Ca3Ga4O9 (Cmm2)
functional: a search for surface states (r²SCAN)
remark: may differ on a face or cut of like energy; a learned potential puts a cut that couldn't be used 0.14 J/m² lower
calculated reach of empty surface states into the gap: 0.04 eV
calculated reach of filled surface states into the gap: 0.87 eV
calculated part of the gap that surface states fill: 0.91 eV

AsP3Sn2Zn2 (C2, monoclinic)
functional: a search for surface states (r²SCAN)
remark: may differ on a face or cut of like energy
calculated reach of empty surface states into the gap: 0.29 eV
calculated reach of filled surface states into the gap: 0.00 eV
calculated part of the gap that surface states fill: 0.29 eV